crystal  symmetry  case  functional  remark  surface energy σ [J m-2]
intermetallic VFe(111)  Pm-3m, no. 221  -  DFT-r2SCAN  -  2.81
intermetallic Hf₃Ti₂Al₃(0001)  P6₃/mcm, no. 193  -  DFT-r2SCAN  -  1.99
PtPb2  I4/mcm  (310) surface  DFT-r2SCAN  -  0.43
AlF₄HK₂(100)  P4/mmm, no. 123  -  DFT-r2SCAN  -  0.32
ordered Mg₀.₂₅Zn₀.₇₅O(010)  Cm, no. 8  -  DFT-r2SCAN  -  1.26
Zr2Ni2P3  C2/m  (10-1) surface, no spin  DFT-r2SCAN  -  1.09
HgCdTe2  R3m  (11-20) surface  DFT-r2SCAN  -  0.21
As₂Bi₂₄O₄₁(100)  P222, no. 16  -  DFT-r2SCAN  may be polar  0.78
As₃Cd₂PSn₂(001)  C2, no. 5  -  DFT-r2SCAN  -  0.61
AlAsCdS(01-18)  R3m, no. 160  -  DFT-r2SCAN  -  0.69
intermetallic Au₂Cd₃(02-21)  P-3m1, no. 164  -  DFT-r2SCAN  perhaps lowered by a distortion  0.74
ZnGaAlS4  I-4  (102) surface  DFT-r2SCAN  -  0.71
CuNbO3  C2/m  (110) surface  r2SCAN+U  -  0.59
rubidium cadmium scandium telluride (RbCdScTe₃)  Cmcm, no. 63  (131) surface  r2SCAN+rVV10  -  0.43
NbW2B4  Immm  (015) surface  DFT-r2SCAN  -  2.33
tau-boride B₆Co₂₁Hf₂(111)  -  -  DFT-r2SCAN  -  2.48
titanium nitride (Ti₄N)  C2/m, no. 12  (100) surface  DFT-r2SCAN  -  2.53
lanthanum rhodium phosphide (LaRh₃P)  I4mm, no. 107  (100) surface  DFT-r2SCAN  -  1.55
intermetallic BaCuSn₂(100)  Cmcm, no. 63  -  DFT-PBEsol  -  0.74
lithium vanadium oxide (Li₃VO₄)  Pmn2₁, no. 31  (120) surface  r2SCAN+rVV10  -  0.68
potassium manganese chloride (KMnCl₃)  Pnma, no. 62  (010) surface  r2SCAN+rVV10  -  0.39
Na6GaGe2  R-3m  (01-15) surface  r2SCAN+rVV10  -  0.42
ordered Cd₀.₁₂₅Zn₀.₈₇₅O(11-20)  P3m1, no. 156  -  DFT-r2SCAN  -  1.07
strontium copper silicide (SrCu₄Si₂)  Cmmm, no. 65  (130) surface  DFT-r2SCAN  -  1.04